Calculated properties

substitutional potassium on an tantalum site in a-TaC, averaged over sites by PBEsol on r2SCAN geometries (remark: not checked against measurements; a learned potential made the glass; some hops differ from the host atom's; only 1 site gave a value; sites were chosen for an easy hop of the host's atom) -> ΔQ relative to Ta self-diffusion (ΔEm − Eb, vacancy mechanism, Eb > 0 for attraction) -2.88 eV